Computed values

According to r2SCAN+rVV10, AuSiNS (P4/nnc) has a formation energy of -0.60 eV/atom.
At the r2SCAN meta-GGA level, Pt3Ge5 (P21) shows a formation energy of -0.37 eV/atom.
At the r2SCAN+rVV10 level, ZrWS5 (P1) shows a formation energy of -1.19 eV/atom.
At the r2SCAN meta-GGA level, tantalum germanide (Ta₄Ge) (I4/mmm) shows a formation energy of -0.09 eV/atom.
According to HSE06 hybrid DFT, calcium magnesium rhenium oxide (CaMgRe₂O₆) (Pmc2₁) has a formation energy of -2.00 eV/atom.
At the r2SCAN+U level, BaFe₆As₄O₂₀ (Pm) shows a formation energy of -1.62 eV/atom.
At the r2SCAN meta-GGA level, CrRuSi2 (P21) shows a formation energy of -0.44 eV/atom.
At the r2SCAN+rVV10 level, GeMoO₅ (P1̄) shows a formation energy of -1.98 eV/atom.
At the r2SCAN meta-GGA level, strontium magnesium aluminum nitride (Sr₂MgAlN₃) (Pc) shows a formation energy of -1.07 eV/atom.
According to r2SCAN+rVV10, zirconium aluminum antimonide (Zr₄AlSb₅) (P2₁) has a formation energy of -0.64 eV/atom.
According to r2SCAN+rVV10, ordered ZnSn₀.₅Si₀.₅N₂ (P2₁/c) has a formation energy of -0.53 eV/atom.
According to r2SCAN meta-GGA, double perovskite barium indium niobate has a formation energy of -2.90 eV/atom.
At the r2SCAN meta-GGA level, aluminum boride (Al₆B) (P3̄m1) shows a formation energy of 0.01 eV/atom.
According to r2SCAN+rVV10, GeSbAsSe₅ (C2) has a formation energy of -0.22 eV/atom.
According to r2SCAN meta-GGA, manganese titanium silicide (Mn₂TiSi) (I4/mmm) has a formation energy of -0.40 eV/atom.
At the r2SCAN+rVV10 level, cobalt gallium selenide (CoGa₂Se₃) (R3̄m) shows a formation energy of -0.52 eV/atom.
According to r2SCAN meta-GGA, Sr3La2Sb4 (P41) has a formation energy of -1.37 eV/atom.
According to r2SCAN+rVV10, Al(C₂N₃)(CN₂) (Cmcm) has a formation energy of -0.12 eV/atom.
According to r2SCAN meta-GGA, Bi2ZnTiO6 (R3) has a formation energy of -1.96 eV/atom.
At the r2SCAN+rVV10 level, tungsten nickel phosphide (WNi₃P₅) (Pm) shows a formation energy of -0.46 eV/atom.
At the r2SCAN meta-GGA level, Sr4Ca2Pb2NF (I4/mmm) shows a formation energy of -1.33 eV/atom.
According to r2SCAN meta-GGA, Pd2AuGaO5 (C2/m) has a formation energy of -0.86 eV/atom.
According to DFT (PBEsol), Sc2V2SnGe (I4mm) has a formation energy of -0.46 eV/atom.
At the r2SCAN meta-GGA level, the Ni-Pd compound Ni₄Pd₅ (I4/mmm) shows a formation energy of 0.03 eV/atom.